First-principles data

| formula | space group | method | result |
|---|---|---|---|
| Mg₂NiO₃ | #71 | DFT-PBEsol | enthalpy of formation -2.11 eV/atom |
| MgHg₂ZnO₄ | #25 | MGGAC | density of states within about 0.2 eV of the Fermi energy 0.088 states/eV per atom |
| NbRhAu | #107 | DFT-PBEsol | density of states within about 0.2 eV of the Fermi energy 0.651 states/eV per atom; ⟨vF⟩ 3.438 10⁵ m/s |
| HfOI2 | R3m | rev-vdW-DF2 | enthalpy of formation -2.00 eV/atom |